First-principles data

A Ga atom (bonded to 5 O; 3.89 Å from the defect) at an O vacancy holding one H (charge +1; as H on metal; the missing O was bonded to 2 Ga and 1 Zn; nearest metals Zn at 1.6 Å, Ga at 1.7 Å, Ga at 3.1 Å, Ga at 3.1 Å and Ga at 3.3 Å) in amorphous multicomponent oxide with In, Ga and Zn cations in a mole ratio of 1:4:1 was studied in LAK on r2SCAN geometries (remark: such values missed their lab check; a learned potential made the glass), where its ⁷¹Ga quadrupolar coupling constant C_Q equals -13.5 MHz.
Within RPBE//r2SCAN+rVV10, the reaction SiH4(g) + H* → SiH3* + H2(g) (exchange with a surface group; the molecule's H atom bonds to the surface group's H atom, and the rest of the molecule stays on the surface) at a surface N atom on H-terminated InN(000-1) (θ(H) = 3/4, in-plane cell area 1.30 nm²) (remark: not checked against measurements) is found to have an energy barrier measured from the adsorbed state of 0.67 eV, a ΔE‡ measured from the infinitely separated reactants of 0.91 eV, an E_a,rev (from adsorbed products) of 0.83 eV and an overall reaction barrier, maximum energy rise from any state to a subsequent state, including product desorption of 0.91 eV.
Within r2SCAN+rVV10, an O atom (bonded to N and Si of the surface) of adsorbed atomic O on (10-10)-oriented β-Si3N4 with surface concentrations of 4.5 × 10¹⁴ NH2/cm² and 4.5 × 10¹⁴ NH/cm² (surface coverage 0.76 nm⁻²) (remark: at best metastable, as a reacted form is lower; a bond of the surface opens) is found to have an adsorbate–substrate bond distance d(O–N) of 1.49 Å, an adsorbate–substrate bond distance d(O–Si) of 1.68 Å and a height relative to the topmost heavy atom of the surface before adsorption of -1.1 Å.
Within RPBE//rev-vdW-DF2, the reaction RuF5* → RuF4* + F* on Al-terminated RuAl(100) precovered with 14.9 H per nm² (1.07 nm² cell) (remark: the layer rearranges into a higher form than its reference, and a lower one may exist; the clean surface's value is doubtful) is found to have a TS energy shift, covered minus clean surface, gas-referenced of -0.03 eV.
Within one-shot HSE06 on r2SCAN+rVV10 orbitals and geometries, a free-standing (101) film of 6 cation layers cut from tetragonal (P42/nmc) ZrO2 (indexed on a 3.6 × 3.6 × 5.2 Å cell, bare, doped with 1 N for O and 1 F for O per 45 Å² cell, dopants in the middle layers) (remark: not checked against measurements; the k-mesh can miss a band edge) is found to have an ionization energy (IE) on the side with the higher vacuum energy of 7.81 eV, an ionization potential (IP) at the face with the lower vacuum level of 7.62 eV, an electron affinity χ on the side with the higher vacuum level of 2.52 eV, an electron affinity χ at the face with the lower vacuum level of 2.32 eV and a calculated energy gap (counting any surface states) of 5.3 eV.
Within DFT-HSE06, Fe in an interstitial position in Al4Sb3As in P-43m (ordered alloy) is found to have a nearest-neighbour Fe–Al distance, charge state +1 of 2.73 Å and a nearest-neighbour Fe–Al distance, charge state 0 of 2.72 Å.
a capacitor at V = 0 (film: wurtzite Zn0.67Mg0.33O (0001), both electrodes: HfN (111) with Hf termination) (thickness: 8 cation planes, alloy ordering: zigzag chains of the minority cation, electrodes: B1 HfN strained to the film, domain state: single) was studied in r2SCAN+rVV10 (remark: not checked against measurements; an interface reacted; carriers spilled into the film in r2SCAN+rVV10, so barriers and fields reflect a pinned band edge, not the interface), where its fraction of the bulk out-of-plane polarization retained at the center of the film equals 96 %.
an unsaturated bond on a Ga atom bonded to three N atoms, close to the interface of HfO2 on GaN(0001) (0.7 Å into the GaN from interface 1, the Ga face, (0001), of GaN against HfO2, total charge 0, reaction: Ga• + H2O → Ga-OH + H) was studied in HISS (remark: one path at one site in one model; the end was held apart, and is no minimum; the released atom ends up bonded, not free; a doubtful saddle; no saddle lies above both ends; the climb out of an intermediate well exceeds this barrier; more than one step, with one saddle converged; not checked against measurements), where its reverse barrier equals 0.00 eV.
the gas-phase dissociative electron attachment e⁻ + Zr(NMe2)3(SMe) → Zr(NMe2)2(SMe) + NMe2⁻ was studied in ωB97M-V//ωB97X-D3(BJ) (remark: not checked against measurements), where its reaction threshold energy from thermochemistry at 0 K equals 3.39 eV.
Within rev-vdW-DF2, the reaction AlH2(Me-amd)* → AlH(Me-amd)* + H* on Al/Cu-terminated θ-CuAl2(101) (Me-amd: N,N'-dimethylacetamidinate) (remark: this method puts whole depositions too far uphill) is found to have a surface reaction energy ΔE, each adsorbate in its own cell of -0.13 eV.
Ni dissolved in TiSi in Pnma (chemical potentials bounded by the elemental phases or spontaneous vacancy formation, competing compounds not considered) was studied in DFT-r2SCAN (remark: this method missed its lab check; this route is in doubt), where its equilibrium activation energy Q for diffusion via Si vacancies in the Ti-rich limit, measured from its lowest-energy site equals 3.98 eV and its equilibrium E_a for Si-vacancy-assisted diffusion from the ground-state site, Si-rich equals 5.59 eV.
Within r2SCAN ΔSCF on r2SCAN+rVV10 geometries, a C atom (bonded to 2 O and C) of intact adsorbed acetic acid on fluorinated wurtzite ZnO(10-10), with 11.9 F per nm² (coverage 0.75 per nm²) (remark: not checked against measurements; the surface is metastable, as it has a lower form; less sure, as electrons probably drifted into a level that the hole pulls down) is found to have a C 1s CLS vs. the C site with 2 O and one C as bonded neighbors in gas-phase AcOH of 0.24 eV and a final-state contribution to the C 1s core-level shift relative to C bonded to 2 O and C in gas-phase AcOH of -1.80 eV.
the gas-phase ligand exchange Ti(C2H5)Cl3 + Zn(C2H5)2 → Ti(C2H5)2Cl2 + Zn(C2H5)Cl was studied in transition-state theory with Eckart tunneling on r2SCAN-D4//ωB97X-D3(BJ) (remark: not checked against measurements; a lower saddle may exist; overstated, as the saddle lies below the reactants), where its log10 k at 100 °C (high-pressure limit, k in cm³ molecule⁻¹ s⁻¹) equals -17.1, its log10 k at 200 °C (high-pressure limit, k in cm³ molecule⁻¹ s⁻¹) equals -17.0, its log10 k at 300 °C (high-pressure limit, k in cm³ molecule⁻¹ s⁻¹) equals -16.9 and its log10 k at 400 °C (high-pressure limit, k in cm³ molecule⁻¹ s⁻¹) equals -16.8.
the reaction CoCp(CO)2* → Co(cyclo[CCHCHCHCH])(CO)2* + H* on Co/Si-terminated CoSi(100) precovered with 5.1 I per nm² (surface cell area 1.56 nm²) was studied in harmonic transition-state theory on optB88-vdW//rev-vdW-DF2 (remark: the same calculation in rev-vdW-DF2 missed its lab check on clean surfaces' barriers; the barrier may be too high, as the path starts above the reactants' lowest state; may be too fast, as any rise to the separated fragments isn't counted), where its lg(k_fwd/s⁻¹) at 200 °C equals 5.5, its lg(k_fwd/s⁻¹) at 300 °C equals 6.8, its lg(k_fwd/s⁻¹) at 400 °C equals 7.7 and its log10 of the reactive uptake coefficient at 300 °C, excluding site blocking by the layer equals -7.8.
the gas-phase silylation Cu(dmap)2 + SiH2Cl2 → Cu(SiHCl2)(dmap) + Hdmap (Hdmap: 1-dimethylamino-2-propanol, dmap: 1-dimethylamino-2-propoxide) was studied in transition-state theory with Eckart tunneling on PBE0-D3(BJ)//ωB97X-D3(BJ) (remark: not checked against measurements), where its log10 k at 100 °C (high-pressure limit, k in cm³ molecule⁻¹ s⁻¹) equals -21.5, its log10 k at 200 °C (high-pressure limit, k in cm³ molecule⁻¹ s⁻¹) equals -20.3, its log10 k at 300 °C (high-pressure limit, k in cm³ molecule⁻¹ s⁻¹) equals -19.5 and its log10 k at 400 °C (high-pressure limit, k in cm³ molecule⁻¹ s⁻¹) equals -19.0.
Within r2SCAN+rVV10, a C atom (in CH2O; bonded to 2 H and O, and to 2 Ta of the surface) of the adsorbed product of the step OMe* → H2C=O* + H* (earlier: OMe is adsorbed alone) on clean Ta(110) (surface coverage 0.81 nm⁻²) (remark: the product may have lower forms) is found to have a shortest C–H bond length of 1.09 Å, a d_max(C–H) of 1.14 Å, a d_C-O of 1.48 Å, a length of the shortest bond from carbon to surface tantalum of 2.27 Å, a longest C–Ta(surf) bond length of 2.49 Å and a height relative to the topmost heavy atom of the surface before adsorption of 1.7 Å.